When B2 ScIr [Pm-3m] is calculated with r²SCAN, the cohesive energy is 6.68 eV atom⁻¹.